[G0W0@r2SCAN (with r2SCAN's spin-orbit coupling added)] Ca2Sb2S5 (P21/c): calculated direct QP gap (G₀W₀+SOC) = 2.49 eV, calculated direct QP gap minus fundamental QP gap (G_0W_0, SOC included) = 0.00 eV
[DFT (r2SCAN)] Ca7AlIr16O48 (Cm, monoclinic): shear modulus G = 46 GPa, modulus of elasticity in tension = 120 GPa